Calculated properties

Within HSE06 on r2SCAN geometries, Sc substituting for Si at the (110) antiphase boundary in carborundum (F-43m) (translated along the interface relative to the ideal geometry, total charge -1) (remark: not checked against measurements; the reference site may not be converged) is found to have a segregation energy (on the site nearest the fault plane, negative if bound) of 0.778 eV and a segregation energy (on the lowest site near the fault, negative if bound) of -0.450 eV. Within PBEsol on r2SCAN geometries, Cd replacing Mo at the peak of the γ-surface path for a 1/2[1-11] displacement on (110) in molybdenum (Im-3m) (remark: not checked against measurements) is found to have a segregation energy (on the site nearest the fault plane, negative if bound) of -0.708 eV. Li_Ru at the (10-12) CTB in elemental ruthenium (P63/mmc) was studied in r2SCAN meta-GGA (remark: not checked against measurements; the reference site may not be converged), where its segregation energy (on the tighter site in the fault plane, negative if bound) equals -0.569 eV. Within r2SCAN+rVV10 on rescaled rev-vdW-DF2 geometries, one B atom filling a single Si vacancy in the uppermost plane of the Co/Si-terminated CoSi (100) facet (remark: the same calculation in rev-vdW-DF2 missed its lab check on pure metals; the slab may have a lower magnetic state) is found to have a segregation energy (from the like site 4.4 Å deep, negative if this site is favored) of -0.20 eV. Within r2SCAN (VASP), As on Ga's site at the antiphase boundary on (110) in GaAs (F-43m) (after sliding sideways from the ideal structure, charge 0) (remark: not checked against measurements; the reference site may not be converged) is found to have a segregation energy (on the site nearest the fault plane, negative if bound) of -0.335 eV. Within RPBE on r2SCAN geometries, W on Rh's site at the intrinsic stacking fault on (111) in Rh (Fm-3m) (remark: not checked against measurements) is found to have a segregation energy (on the site nearest the fault plane, negative if bound) of -0.138 eV. K interstitial at the (111) intrinsic stacking fault in elemental silicon (Fd-3m) (defect charge of +1) was studied in HSE06 on r2SCAN geometries (VASP) (remark: not checked against measurements), where its segregation energy (on the lowest site in the fault, negative if bound) equals -1.559 eV. Within HSE06 on r2SCAN geometries, arsenic at a substitutional gallium site at the extrinsic stacking fault on the (0001) plane in gallium mononitride (P63mc) (defect charge of 0) (remark: not checked against measurements; a lower structure may be missing) is found to have a segregation energy (on the site nearest the fault plane, negative if bound) of 0.145 eV and a segregation energy (on the lowest site near the fault, negative if bound) of -0.107 eV.